First-principles data

| Compound | Space group | System | Functional | Result |
|---|---|---|---|---|
| tetragonal Mo<sub>6</sub>VTi | P4/mmm | - | LDA | density of states within about 0.4 eV of the Fermi level 0.658 states/eV per atom |
| monoclinic SnGeSe<sub>4</sub> | C2/c | 2D form, 1L | HSE06+D3 | cleavage energy 0.22 J/m2 |